Relaxed structures from a DFT study of the reaction H2(g) + CH3* → H* + CH4(g) (exchange with a surface group; the molecule's H atom bonds to the surface group's C atom, and the rest of the molecule stays on the surface) at a surface In atom on otherwise clean InN(11-20)

They can include metastable forms and reference structures, such as a clean host or a free molecule. Learned potentials proposed many of the starting structures, and made any amorphous part.

A slab (CH22In40N40), relaxed in r2SCAN+rVV10 with the first 32 atoms held:
103
Lattice="12.2549 0 0 0 11.4112 0 0 0 25" pbc="T T F"
H 4.277 2.294 6
H 10.405 2.294 6
H 1.85 5.147 6
H 7.978 5.147 6
H 4.277 8 6
H 10.405 8 6
H 1.85 10.852 6
H 7.978 10.852 6
H 1.5 2.487 6.607
H 7.627 2.487 6.607
H 4.628 5.34 6.607
H 10.755 5.34 6.607
H 1.5 8.193 6.607
H 7.627 8.193 6.607
H 4.628 11.046 6.607
H 10.755 11.046 6.607
In 1.021 0 7.436
In 7.149 0 7.436
N 1.021 2.165 7.436
N 7.149 2.165 7.436
In 5.106 2.853 7.436
In 11.234 2.853 7.436
N 5.106 5.018 7.436
N 11.234 5.018 7.436
In 1.021 5.706 7.436
In 7.149 5.706 7.436
N 1.021 7.87 7.436
N 7.149 7.87 7.436
In 5.106 8.558 7.436
In 11.234 8.558 7.436
N 5.106 10.723 7.436
N 11.234 10.723 7.436
In 4.055 0.038 9.191
In 10.182 0.038 9.193
N 4.11 2.201 9.228
N 10.239 2.201 9.229
In 2.069 2.894 9.194
In 8.198 2.9 9.196
N 2.018 5.056 9.233
N 8.128 5.061 9.246
In 4.062 5.743 9.197
In 10.174 5.741 9.194
N 4.109 7.905 9.229
N 10.24 7.903 9.227
In 2.068 8.595 9.196
In 8.199 8.592 9.192
N 2.015 10.759 9.229
N 8.144 10.756 9.225
In 0.999 0.047 10.973
In 7.139 0.041 10.974
N 1.047 2.216 10.967
N 7.181 2.21 10.972
In 5.137 2.89 10.964
In 11.25 2.897 10.977
N 5.091 5.056 10.974
N 11.204 5.063 10.968
In 0.996 5.753 10.977
In 7.14 5.755 11.032
N 1.041 7.919 10.967
N 7.165 7.918 10.952
In 5.127 8.612 10.968
In 11.244 8.599 10.98
N 5.084 10.78 10.962
N 11.211 10.769 10.961
In 4.077 5.775 12.734
N 4.078 7.916 12.748
N 8.179 10.728 12.739
In 4.064 0.034 12.779
In 10.195 0.032 12.78
N 4.089 2.208 12.752
N 10.223 2.193 12.761
In 2.057 2.901 12.782
In 8.202 2.914 12.785
N 2.052 5.062 12.762
N 8.118 5.066 12.815
In 10.162 5.73 12.78
N 10.218 7.893 12.756
In 2.049 8.607 12.786
In 8.174 8.556 12.783
N 2.033 10.767 12.756
In 6.984 0.118 14.305
In 0.837 0.174 14.33
In 5.313 2.941 14.312
In 11.417 3.019 14.334
In 0.818 5.889 14.306
In 5.315 8.716 14.301
In 11.39 8.726 14.342
N 7.201 2.161 14.53
N 5.147 5.047 14.479
N 11.19 5.057 14.534
N 1.051 7.924 14.548
N 7.175 7.886 14.521
N 5.063 10.76 14.534
N 11.192 10.772 14.546
N 1.073 2.215 14.551
In 7.284 5.788 14.736
H 4.631 5.309 15.321
H 9.337 7.967 15.956
H 9.964 7.706 16.284
C 8.122 4.931 16.535
H 9.207 5.021 16.466
H 7.848 3.878 16.592
H 7.767 5.465 17.417

A slab (CH22In40N40), relaxed in r2SCAN+rVV10 with the first 32 atoms held:
103
Lattice="12.2549 0 0 0 11.4112 0 0 0 25" pbc="T T F"
H 4.277 2.294 6
H 10.405 2.294 6
H 1.85 5.147 6
H 7.978 5.147 6
H 4.277 8 6
H 10.405 8 6
H 1.85 10.852 6
H 7.978 10.852 6
H 1.5 2.487 6.607
H 7.627 2.487 6.607
H 4.628 5.34 6.607
H 10.755 5.34 6.607
H 1.5 8.193 6.607
H 7.627 8.193 6.607
H 4.628 11.046 6.607
H 10.755 11.046 6.607
In 1.021 0 7.436
In 7.149 0 7.436
N 1.021 2.165 7.436
N 7.149 2.165 7.436
In 5.106 2.853 7.436
In 11.234 2.853 7.436
N 5.106 5.018 7.436
N 11.234 5.018 7.436
In 1.021 5.706 7.436
In 7.149 5.706 7.436
N 1.021 7.87 7.436
N 7.149 7.87 7.436
In 5.106 8.558 7.436
In 11.234 8.558 7.436
N 5.106 10.723 7.436
N 11.234 10.723 7.436
In 4.055 0.038 9.192
In 10.181 0.038 9.193
N 4.11 2.201 9.228
N 10.239 2.201 9.23
In 2.07 2.894 9.194
In 8.197 2.899 9.196
N 2.019 5.056 9.232
N 8.128 5.06 9.246
In 4.063 5.743 9.197
In 10.173 5.74 9.194
N 4.11 7.905 9.229
N 10.239 7.903 9.227
In 2.069 8.595 9.195
In 8.198 8.593 9.192
N 2.015 10.759 9.23
N 8.143 10.757 9.225
In 1.001 0.049 10.973
In 7.138 0.041 10.977
N 1.047 2.217 10.968
N 7.181 2.209 10.97
In 5.136 2.889 10.965
In 11.251 2.897 10.978
N 5.091 5.055 10.975
N 11.207 5.063 10.966
In 0.998 5.752 10.976
In 7.141 5.755 11.033
N 1.04 7.919 10.966
N 7.167 7.918 10.95
In 5.129 8.612 10.968
In 11.245 8.6 10.976
N 5.082 10.779 10.964
N 11.212 10.769 10.963
In 4.082 5.774 12.737
N 4.077 7.915 12.746
N 8.176 10.728 12.738
In 4.067 0.035 12.785
In 10.19 0.033 12.775
N 4.09 2.209 12.754
N 10.223 2.193 12.764
In 2.058 2.9 12.784
In 8.2 2.913 12.784
N 2.056 5.061 12.762
N 8.121 5.065 12.813
In 10.162 5.729 12.777
N 10.216 7.893 12.756
In 2.054 8.609 12.779
In 8.17 8.558 12.785
N 2.032 10.769 12.758
In 6.994 0.113 14.321
In 0.834 0.175 14.331
In 5.32 2.941 14.312
In 11.414 3.026 14.335
In 0.823 5.891 14.303
In 5.31 8.718 14.304
In 11.403 8.726 14.324
N 7.206 2.16 14.53
N 5.15 5.045 14.482
N 11.193 5.064 14.531
N 1.059 7.925 14.545
N 7.165 7.881 14.511
N 5.067 10.763 14.538
N 1.066 2.215 14.55
N 11.185 10.768 14.551
In 7.291 5.793 14.739
H 4.633 5.308 15.324
H 9.048 10.888 15.987
H 8.106 3.819 16.407
H 8.421 10.728 16.373
C 8.131 4.903 16.521
H 9.162 5.241 16.618
H 7.563 5.195 17.405

A slab (H18In40N40), relaxed in r2SCAN+rVV10 with the first 32 atoms held:
98
Lattice="12.2549 0 0 0 11.4112 0 0 0 25" pbc="T T F"
H 4.277 2.294 6
H 10.405 2.294 6
H 1.85 5.147 6
H 7.978 5.147 6
H 4.277 8 6
H 10.405 8 6
H 1.85 10.852 6
H 7.978 10.852 6
H 1.5 2.487 6.607
H 7.627 2.487 6.607
H 4.628 5.34 6.607
H 10.755 5.34 6.607
H 1.5 8.193 6.607
H 7.627 8.193 6.607
H 4.628 11.046 6.607
H 10.755 11.046 6.607
In 1.021 0 7.436
In 7.149 0 7.436
N 1.021 2.165 7.436
N 7.149 2.165 7.436
In 5.106 2.853 7.436
In 11.234 2.853 7.436
N 5.106 5.018 7.436
N 11.234 5.018 7.436
In 1.021 5.706 7.436
In 7.149 5.706 7.436
N 1.021 7.87 7.436
N 7.149 7.87 7.436
In 5.106 8.558 7.436
In 11.234 8.558 7.436
N 5.106 10.723 7.436
N 11.234 10.723 7.436
In 4.053 0.036 9.188
In 10.189 0.029 9.194
N 4.109 2.202 9.227
N 10.239 2.195 9.227
In 2.064 2.892 9.196
In 8.207 2.887 9.193
N 2.01 5.054 9.238
N 8.142 5.05 9.231
In 4.046 5.748 9.187
In 10.188 5.756 9.195
N 4.107 7.906 9.23
N 10.25 7.915 9.244
In 2.057 8.596 9.202
In 8.209 8.594 9.197
N 2.019 10.76 9.226
N 8.143 10.758 9.226
N 11.216 10.759 10.948
In 0.998 0.043 10.972
In 7.142 0.04 10.972
N 1.042 2.215 10.963
N 7.175 2.212 10.973
In 5.135 2.902 10.954
In 11.243 2.892 10.978
N 5.084 5.07 10.981
N 11.189 5.057 10.968
In 0.978 5.749 10.985
In 7.134 5.767 10.963
N 1.036 7.91 10.96
N 7.163 7.926 10.973
In 5.115 8.611 10.974
In 11.239 8.591 11.046
N 5.092 10.777 10.957
N 4.075 2.219 12.731
In 3.996 5.781 12.706
N 2.052 10.763 12.735
N 8.18 10.753 12.75
In 4.058 0.044 12.752
N 10.225 2.164 12.753
In 2.03 2.894 12.791
In 8.219 2.871 12.78
N 8.141 5.031 12.757
N 2.005 5.055 12.786
In 10.195 5.764 12.793
N 4.052 7.92 12.758
N 10.229 7.913 12.814
In 1.977 8.608 12.811
In 8.216 8.596 12.786
In 10.239 11.401 12.792
In 0.835 0.11 14.331
In 7.027 0.151 14.332
In 5.288 2.874 14.304
In 11.444 2.965 14.329
In 7.056 5.925 14.307
In 5.236 8.789 14.3
In 0.772 5.937 14.353
N 5.115 5.003 14.475
N 11.185 4.992 14.51
N 7.119 7.947 14.536
N 0.981 7.961 14.534
N 11.212 10.73 14.522
N 5.083 10.834 14.53
N 1.097 2.16 14.554
N 7.214 2.213 14.568
In 11.184 8.626 14.754
H 4.635 5.318 15.32
H 10.308 7.949 16.085
